According to HSE06 on r²SCAN geometries, a Ga atom (bonded to 4 O; 2.43 Å from the defect) at interstitial H (charge -1; as a hydroxyl; nearest metals Ga at 2.4 Å, Zn at 2.5 Å, Zn at 2.6 Å, Zn at 2.6 Å and Ga at 2.7 Å) in amorphous Ga-Zn-O with Ga:Zn = 2:1 (remark: such values missed their lab check; a learned potential made the glass; metals trap two of the electrons; includes a lasting rearrangement of the glass) has a ⁷¹Ga quadrupole coupling constant (C_Q) of 12.4 MHz.
At the DFT (r2SCAN) level, a Ga atom (bonded to 4 O; 3.23 Å from the defect) at an O vacancy holding one H (charge -1; as H on metal; the missing O was bonded to 1 In and 2 Ga; nearest metals Ga at 1.4 Å, Ga at 1.6 Å, In at 2.4 Å, Ga at 2.9 Å and Ga at 3.4 Å) in amorphous In-Ga oxide (In:Ga = 1:5) (remark: such values missed their lab check; a learned potential made the glass; metals trap two of the electrons, and in HSE06 such forms are almost never as stable as charge +1) shows a ⁷¹Ga quadrupole coupling constant (C_Q) of -13.9 MHz and an electric-field-gradient (EFG) asymmetry η of 0.58.